Computed values

* rhombohedral IGZO (space group R3m, #160), La-for-In substitution, ordered model, neutral: r2SCAN + T-matrix (remark: not checked against measurements; the real, disordered material conducts heat much less well) lowest resonance frequency of phonon scattering from scattering phase shifts, sharp and broad resonances alike 1.6 THz